{"formula": "TlTaS₃", "sg": "P6₃mc", "xc": "r2SCAN", "density [g/cm³]": 6.31, "energy above competing phases [meV/atom]": 64, "cohesive energy [eV/atom]": 4.68}
{"formula": "FeOs", "sg": "Pm3̄m", "xc": "r2SCAN", "formation energy [eV/atom]": 0.14}
{"formula": "CuMnCl₃", "sg": "R3̄", "xc": "r2SCAN+U+rVV10", "volume [Å³/atom]": 20.9}
{"formula": "cobalt oxyfluoride (CoOF)", "sg": "Pmmn", "xc": "r2SCAN+U+rVV10", "density [g/cm³]": 4.92}
{"formula": "LiSrSb", "sg": "Pnma", "xc": "r2SCANh", "net magnetic moment [μB/atom]": 0.00}
{"formula": "Tl₂AgGaF₆", "sg": "Fm3̄m", "xc": "HSE06", "formation energy [eV/atom]": -2.12}
{"formula": "EuAg₂SnSe₄", "sg": "I222", "xc": "r2SCAN+rVV10", "volume [Å³/atom]": 25.9}
{"formula": "Mn3CuP2", "sg": "P-4m2", "xc": "r2SCAN", "largest atomic moment [μB]": 3.69, "magnetisation [T]": 0.52, "size of the spin polarisation at Fermi level [%]": 71, "lead of parallel spins over the best other order [meV per magnetic atom]": -227.7}
{"formula": "magnesium silicofluoride (MgSiF₆)", "sg": "P312", "xc": "r2SCAN", "formation energy [eV/atom]": -3.60}
{"formula": "Fe₃O₃(AsO₄)", "sg": "R3m", "xc": "r2SCAN+U", "volume [Å³/atom]": 12.1}
{"formula": "LuBiO₃", "sg": "R3c", "xc": "r2SCANh", "computed least direct gap [eV]": 4.48, "density [g/cm³]": 9.34}
{"formula": "lead zinc tungstate (Pb₂ZnWO₆)", "sg": "Pmn2₁", "xc": "r2SCAN", "formation energy [eV/atom]": -1.80}
{"formula": "AlCrO₂(OH)₂", "sg": "Pmc2₁", "xc": "PBE", "largest atomic moment [μB]": 2.32, "magnetisation [T]": 0.00, "lead of parallel spins over the best other order [meV per magnetic atom]": -49}
{"formula": "Ba₂CdTeO₆", "sg": "Fm3̄m", "xc": "r2SCAN", "density [g/cm³]": 6.91, "energy above competing phases [meV/atom]": -81, "cohesive energy [eV/atom]": 4.62}
{"formula": "antifluorite potassium monoxide", "xc": "HSE06", "computed least direct gap [eV]": 3.66}
{"formula": "Cr3V3O10", "sg": "P-1", "xc": "r2SCAN+U", "net magnetic moment [μB/atom]": 0.00}
{"formula": "Cu₂TiO₃", "sg": "C2/m", "xc": "HSE06", "formation energy [eV/atom]": -1.81}
{"formula": "Co₂ZrTa₂Te₄", "sg": "P3̄m1", "xc": "r2SCAN+rVV10", "net magnetic moment [μB/atom]": 0.00}
{"formula": "ScCoAl₅", "sg": "P4/mmm", "xc": "r2SCAN", "density [g/cm³]": 3.55, "energy above competing phases [meV/atom]": -7, "cohesive energy [eV/atom]": 4.29, "states at Fermi level [per eV per atom]": 0.30}
{"formula": "lead diiodide (PbI₂)", "sg": "P6₃mc", "xc": "PBE", "density [g/cm³]": 5.16, "energy above competing phases [meV/atom]": -674, "cohesive energy [eV/atom]": 2.53, "experiment": "PbI2 (P-3m1): density 6.16 g/cm³ (specific gravity), cohesive energy 1.97 eV per atom"}
{"formula": "pyrochlore lanthanum hafnium oxide", "xc": "HSE06", "formation energy [eV/atom]": -3.69}
{"formula": "SiAsH", "sg": "R-3", "xc": "LAK", "computed excess of the least direct gap over the band gap in LAK [eV]": 0.31}
{"formula": "Na₂MnF₅", "sg": "P4/m", "xc": "r2SCAN+U", "density [g/cm³]": 2.64, "energy above competing phases [meV/atom]": 122}
{"formula": "Ta₂Mo₃B₄", "sg": "P6̄m2", "xc": "PBE", "volume [Å³/atom]": 11.4}
{"formula": "wurtz-kesterite Li₂ZnGeSe₄", "xc": "HSEsol", "formation energy [eV/atom]": -0.90}
{"formula": "Mn2V3O8", "sg": "R-3", "xc": "r2SCAN+U", "largest atomic moment [μB]": 3.97}
{"formula": "Sr2CrRuO6", "sg": "R-3", "case": "double counting: following, kelvin: 600", "xc": "PBEsol+DMFT at 600 K", "magnetic ions' share of the states at the poorer edge of that gap [%]": 39}
{"formula": "LiMg₂Pt", "sg": "Fm3̄m", "xc": "PBE", "density [g/cm³]": 6.26, "energy above competing phases [meV/atom]": -88, "cohesive energy [eV/atom]": 3.16, "states at Fermi level [per eV per atom]": 0.38}
{"formula": "Hf₂CN", "sg": "I4₁/amd", "xc": "r2SCAN", "volume [Å³/atom]": 12.1}
{"formula": "KCo₂Se₂", "sg": "I4/mmm", "xc": "r2SCAN+rVV10", "remark": "the magnetic order is undecided", "net magnetic moment [μB/atom]": 0.00}
{"formula": "CsYCdTe₃", "sg": "R3m", "xc": "HSE06", "computed least direct gap [eV]": 2.18}
{"formula": "Ba₄Mo₂O₇", "sg": "C2/m", "xc": "r2SCAN+U", "formation energy [eV/atom]": -2.59}